DFT results

Compound & Space group & Case & Theory & Remark & Result \\
\hline
In$_{2}$Ga$_{3}$Al$_{3}$As$_{8}$ & R3m & As-site C ($\mathrm{C_{As}}$) (site 5 of 8), 4.17% C & HSE06 & - & theoretical gap between filled and empty levels 0.000 eV \\
SrCa$_{2}$Pt & Pnma & neutral Ca interstitial ($\mathrm{Ca_{i}}$), 32-atom cell & HSE06 & doubtful: the moment doesn't fit the electron count, so bands are partly filled on this k-mesh & theoretical gap between filled and empty levels 0.000 eV; net spin moment of the cell 1.506 μB; largest spin moment on one atom 0.035 μB \\
CrBO$_{4}$ & I$\bar{4}$ & neutral Cr monovacancy ($\mathrm{V_{Cr}}$), 30-atom cell & HSE06 & - & theoretical gap between filled and empty levels 0.000 eV; net spin moment of the cell 3 μB; largest spin moment on one atom 0.999 μB \\
CoIn$_{2}$O$_{4}$ & Fd$\bar{3}$m & neutral Co monovacancy ($\mathrm{V_{Co}}$), 28-atom cell & HSE06 & - & theoretical gap between filled and empty levels 0.000 eV; net spin moment of the cell 11 μB; largest spin moment on one atom 3.090 μB \\